formula & symmetry & case & theory & remark & result \\
\hline
MnAl3 & - & (100) film, about 9 Å thick, with Ga for the outermost Al & DFT-PBEsol & - & vacuum work function 4.12 eV \\
CaO$_6$V$_2$ & C2/m & Se on the vanadium site, 1 of 6 replaced & r2SCAN0 & doubtful & calculated largest eigenvalue gap in the neighborhood of the Fermi level 2.498 eV \\
SbSi$_2$Te$_3$Y$_6$ & P-1 & Ga on the Si site, 1 of 6 replaced & DFT-PBEsol & - & ΔE$_{sub}$ 0.79 eV \\
Ag$_5$Au$_2$Pd & Pbam & neutral vacancy on the Au sublattice, 32 atoms per supercell, pure elements as reference & r2SCAN-L & doubtful: it includes the strain energy of another functional's geometry & formation energy E$_f$ 0.93 eV \\